Computed values

EuBi2O4Cl (P4/mmm), 600 K
functional: DFT (r2SCAN)
median free path (heat carriers): 11 nm
median speed (heat carriers): 2.2 km/s
median lifetime (heat carriers): 5.6 ps

potassium beryllium oxalate (Pnma), 300 K
functional: DFT (r2SCAN)
median free path (heat carriers): 9.0 nm
median speed (heat carriers): 2.2 km/s
median lifetime (heat carriers): 3.4 ps

orthorhombic MnCoSi (Pnma), 300 K
functional: DFT (r2SCAN)
median free path (heat carriers): 36 nm
median speed (heat carriers): 3.2 km/s
median lifetime (heat carriers): 12 ps

DyMoO4Cl (C2/m), at 300 K
functional: DFT (r2SCAN)
median free path (heat carriers): 15 nm
median speed (heat carriers): 2.6 km/s
median lifetime (heat carriers): 4.5 ps